Simulation summary

At the GFN1-xTB (tight binding) level, Al2Ga4P3As3 (Pm) (+1.2% uniaxial strain along [100]) shows a volume of 22.7 Å³ per atom.

According to DFT-PBEsol, MgB2GeO6 (R-3) (at 4 GPa) has a volume of 8.6 Å³ per atom.

According to DFT-PBEsol, CeCoSb2 (P4/nmm) (+0.8% biaxial strain in the (110) plane) has a volume of 22.0 Å³ per atom.

According to DFT-r2SCAN, GaZnCd4N2 (P-6m2) has a volume of 17.0 Å³ per atom.

At the DFT-r2SCAN level, Sc2V3Fe (P63/mmc) shows a volume of 15.7 Å³ per atom.

At the MACE-MPA-0 (machine-learned potential) level, NiIr2 (Fmmm) shows a volume of 13.5 Å³ per atom.

According to PET-OMat-S (machine-learned potential), InGeSb (R3m) has a volume of 29.5 Å³ per atom.

At the PET-OMat-S (machine-learned potential) level, BiLa4S7 (P-4m2) (at 3 GPa) shows a volume of 23.2 Å³ per atom.

According to DFT-PBEsol, ordered MgSe0.125Te0.875 (R3m) has a volume of 32.4 Å³ per atom.

According to MACE-MPA-0 (machine-learned potential), NiCoP (P4/nmm) (+1.5% biaxial strain in the (100) plane) has a volume of 11.0 Å³ per atom.

At the DFT-r2SCAN level, Pd7V (I4/mmm) (+3% biaxial strain in the (110) plane) shows a volume of 15.2 Å³ per atom.

According to DFT-r2SCAN, MoBiN3 (Ama2) has a volume of 15.6 Å³ per atom.

According to DFT-PBEsol, Al3Ga2Sc3P8 (Cmm2) has a volume of 22.2 Å³ per atom.

According to PET-MAD-S 1.6 (machine-learned potential), Mg6S2Se3Te (Pm) has a volume of 26.2 Å³ per atom.

At the PET-OMAD-S (machine-learned potential) level, In3AgAu3Sb2 (I-4m2) (-1% biaxial strain in the (110) plane) shows a volume of 23.3 Å³ per atom.

At the DFT-HSE06 level, Cd3SnS4 (Pm) shows a volume of 26.6 Å³ per atom.